DFT (r2SCAN) run on IrGaSi [P2/m], 1 + 1 superlattice finished: cell volume per atom = 15.0 A^3/atom
HSE03 run on MgIr2CoC [P4/mmm] (remark: doubtful) finished: net magnetization = 0.37 Bohr magnetons per atom
PET-OMat-S (machine-learned potential) run on AgCuAuS₂ [P4/mmm, #123], superlattice with a 1 + 1 repeat finished: cell volume per atom = 20.0 A^3/atom
hybrid DFT (HSE06) run on CuKC₂ [P4/mmm, #123] finished: E_form = 0.23 eV atom⁻¹
PET-OMat-S (machine-learned potential) run on Fe₇ZrHf [C2/m, #12], superlattice with a 2 + 2 repeat finished: E_form = -0.18 eV atom⁻¹
DFT (LDA) run on GaInFe₄ [P3̄m1, #164], superlattice with a 1 + 1 repeat finished: cell volume per atom = 12.5 A^3/atom
DFT (LDA) run on TiHfY₆O₂ [P4/mmm, #123], superlattice with a 1 + 1 repeat (remark: doubtful: it includes the strain energy of another functional's geometry) finished: E_form = -1.22 eV atom⁻¹
hybrid DFT (HSE06) run on Ni₂ZrSi₂ [I4/mmm, #139] (remark: doubtful: it includes the strain energy of another functional's geometry) finished: E_form = -0.88 eV atom⁻¹